Calculated properties

1. 4H-SiC, Mg substitutional on C, magnesium shifted off the quasicubic carbon position in the 4H phase, relaxed geometry, net charge +2, 2 unpaired electrons: PBEsol (remark: its small supercell probably lowers the symmetry; from a small supercell, whose images affect the defect strongly) distance r(Mg–Si) to the nearest Si (counting atoms neighbouring Mg or its initial position) 2.28 Å, longitudinal spring constant between magnesium and its nearest silicon atom among the neighbors of its relaxed and initial positions 11.6 eV/Å², Mg–Si distance for the 2nd to 4th nearest Si atoms among the neighbors of Mg and of its initial site 2.43 Å, stretching constant k(Mg–Si) for the 2nd–4th nearest Si among atoms neighboring Mg or its starting site 7.3 eV/Å²